Simulation summary

AlTi4Te8 [F-43m]
functional: r2SCAN+rVV10
formation energy: -0.8 eV atom⁻¹

SrLa4Te5 [I4/mmm]
functional: r2SCAN+rVV10
average Bader charge of Sr: 1.42 e
average Bader charge of La: 1.51 e
average Bader charge of Te: -1.49 e

LaCo6Zn6 [Immm]
functional: r2SCAN
average Bader charge of La: 1.44 e
average Bader charge of Co: -0.23 e
average Bader charge of Zn: -0.01 e

Hf2ZrNi2Rh2As4 [Pm]
functional: r2SCAN
Hf-5d N(EF) per eV per Hf atom: 0.62
Zr-4d N(EF) per eV per Zr atom: 0.81
Ni-3d N(EF) per eV per Ni atom: 0.61
Rh-4d N(EF) per eV per Rh atom: 1.00
As-4s N(EF) per eV per As atom: 0.020
As-4p N(EF) per eV per As atom: 0.33